## gaseous SiH2(OiPr)⁺, singlet, cation of: dihydrido(isopropoxo)silicon
ωB97X-D3(BJ) results
Hirshfeld charge on the Si atom: 0.81 e
Hirshfeld charge on each lone H on the central Si: 0.01 e
Hirshfeld charge on the isopropoxo ligand: 0.17 e

## SiO$_2$(101) (α-cristobalite, 4.9 single silanols/nm²), band of the rock of CH3 bonded to C (mixed with the bend of CH bonded to two C and Hf; the higher in wavenumber of 2 such; 3 modes per cell) at the reacting site after the step O-H* + Hf(MeCp)2Me(OMe) → O-Hf(MeCp)2(OMe)* + CH4, cell covering 1.6 square nanometres
r2SCAN+rVV10 results
remark: such values missed their lab check in r2SCAN+rVV10; the product may have lower forms
harmonic wavenumber (intensity-weighted mean): 1048 cm-1
harmonic wavenumber with D in place of H: 854 cm-1

## H atom transfer from adsorbed CH$_2$C(CH)CH$_2$ to the Si-terminated (112) surface of tetragonal MoSi$_2$, leaving CH$_2$C(C)CH$_2$*
rev-vdW-DF2 results
C-H distance in the transition state (breaking bond): 1.65 Å
magnitude of the transition state's imaginary frequency (rigid slab): 905 cm-1
net Bader charge on the adsorbate in the transition state: -2.07 e
zero-point correction to the forward barrier: -0.16 eV

## a free-standing (011) film of 8 cation layers cut from polar orthorhombic (Pca21) HfO2, polar axis c, with 1 × (F⁻ added on the positive face and O replaced by F on the negative face) per 37 Å² cell
one-shot HSE06 on r2SCAN+rVV10 orbitals and geometries results
remark: not checked against measurements; the k-mesh can miss a band edge
electron affinity (from the bulk band edge, polarization's positive face): 3.22 eV
electron affinity (from the bulk band edge, polarization's negative face): 1.14 eV

## clean Ru(0001) vs. SiOCH modelled as methylated a-SiO$_2$ with 2.8 Si-CH$_3$/nm² and 1.4 OH/nm², initial uptake of bis(ethylcyclopentadienyl)ruthenium after the inhibitor benzaldehyde (100 Pa; a full layer wherever it stays), precursor pressure of 10 Pa
transition-state theory on r2SCAN+rVV10 (no better than guessing on published processes) results
remark: this method missed its lab check on sticking probabilities; first steps on ideal surfaces, not a film's selectivity; one patch of a glass that a learned potential made; the slab may have a lower form; this approach missed its lab check on selectivity; uptake on Ru(0001) is rough; uptake on SiOCH is rough
log10 of the uptake rate on Ru(0001) over that on SiOCH (250 °C): 4.2
log10 of the uptake rate on Ru(0001) over that on SiOCH (350 °C): 2.6

## the gas-phase dissociative ionization e⁻ + CCl2BrI → CCl2I + Br⁺ + 2 e⁻
ωB97M-V//ωB97X-D3(BJ) results
thermochemical threshold energy at 0 K: 13.88 eV

## WC (P-6m2), free-standing 0.99 nm thick (0001) film, 7 atomic layers, both faces W-terminated
PBEsol on rescaled r2SCAN geometries results
remark: this method missed its lab check on elements' work functions
work function: 4.99 eV

## InMe3 adsorbed on bare bixbyite In2O3(111), non-dissociative adsorption, θ = 0.56 nm⁻²
HSE06-D3//r2SCAN+rVV10 results
remark: not checked against measurements; at best metastable, as a reacted form is lower in r2SCAN+rVV10
adsorption energy (negative if bound): -1.63 eV

## gaseous HfCl(NH3), name: amminechlorohafnium
CCSD(T)//ωB97X-D3(BJ) results
remark: not checked against measurements
vertical ionization energy: 5.97 eV
adiabatic ionization energy: 5.91 eV
vertical electron affinity: 0.19 eV

## 4H-silicon carbide, hydrogen at an interstitial site neighboring an oxygen-on-carbon substitution ($\mathrm{H_{i}}$–$\mathrm{O_{C}}$), 4H structure, charge state -1, defect point group C1
PBEsol at r2SCAN's lattice results
mean distance from H to 2 Si neighbours (for the defect's H): 1.657 Å
bond length O-Si (the shortest at the defect): 1.648 Å

## am-Al$_2$O$_3$ with a surface OH concentration of 7.2 per nm², S atom (in F2S; bonded to 2 F, and to O of the surface) of reacted SF4 (split into F2OS (with O from the slab, with no bond to the surface), HF (with H from the slab, with no bond to the surface) and F (on Al)), areal coverage of 0.90 per square nanometer
r2SCAN on r2SCAN+rVV10 geometries results
remark: one small patch, and a learned potential made the glass; the surface is metastable, as it has a lower form; other products may be lower; less sure, as electrons probably drifted into a level that the hole pulls down
Bader charge of S (with the core hole, counting its charge): 2.28 e
adsorbate's gain of Bader electrons with the core hole (which overstates the charge transfer): 0.63

## wurtzite AlN (P63mc), vacancy of Al next to interstitial H, charge -1, spin 1/2, about Cs symmetry, nucleus: Al with 4 N at 1.87 to 1.93 Å, 1.87 Å from the atom with the most spin, mean of 2 alike
HSE06 results
remark: the isotropic part lacks core polarization
principal ²⁷Al hyperfine value (smallest in size): -25.7 MHz
principal ²⁷Al hyperfine value (middle in size): -28.1 MHz
principal ²⁷Al hyperfine value (largest in size): -28.8 MHz

## Si(100)-(2×1):H with one H per dimer atom, Mo(CO)6 adsorbed, lateral cell area 1.18 nm², under 10 Pa of gas
transition-state theory on ωB97M-V//r2SCAN+rVV10 results
remark: not checked against measurements
log10 of the equilibrium fractional coverage by the intact molecule, ignoring reactions (250 °C): -8.7

## O(2×2)/Ru(0001) surface with hcp-site O at 1/4 ML coverage, Hf atom (bonded to 4 Br, and to O and 2 Ru of the surface) of intact adsorbed HfBr4, areal coverage of 0.99 per square nanometer
RPBE ΔSCF on r2SCAN+rVV10 geometries results
remark: not checked against measurements; partly dissociated, with a bond stretched by over 18%; a bond of the surface opens; less sure for a transition metal in a compound
core-level Hf 4f7/2 binding-energy shift (relative to Hf bonded to 4 Br in gaseous HfBr4, after adding the adsorbate-free surface's work function): -2.84 eV

## gas-phase dissociative ionization e⁻ + GeF4(SMe2) → GeF3(SMe2) + F⁺ + 2 e⁻
r2SCAN-D4//ωB97X-D3(BJ) results
remark: not checked against measurements
thermochemical threshold energy at 0 K: 22.47 eV

## wurtzite AlN with 12.5% Mg and 12.5% Zr on the cation sublattice, zero stress, one Al$_{36}$Mg$_6$Zr$_6$N$_{48}$ special quasirandom structure (SQS), single-domain
r2SCAN results
remark: not checked against measurements
elastic constant C11: 329 GPa
elastic constant C12: 141 GPa
elastic constant C13: 118 GPa
elastic constant C33: 249 GPa
elastic constant C44: 105 GPa